compound & space group & system & functional & remark & E$_{seg}$ per F atom (bulk → relaxed cleavage surface, negative values weaken cohesion) [eV] & relaxed (W$_{sep}$ − W$_{sep}$,pure)/W$_{sep}$,pure [%] & Griffith work of fracture after relaxation (both fracture surfaces together) [J m⁻²] \\
\hline
rhodium metal & Fm$\bar{3}$m & cleavage through a sheet of interstitial F in the (111) plane, 4.0 F per nm² or 1 per 4 primitive cells of the plane, neutral cell, cut between atomic planes 2.19 Å apart & RPBE on rescaled r2SCAN geometries & not checked against measurements; may be of another magnetic state & -5.18 & -88.2 & 0.430 \\